First-principles data

With r2SCAN meta-GGA, we obtain for tetragonal Ca₂PoF₂ (space group I4/mmm) an enthalpy of formation of -3.16 eV/atom.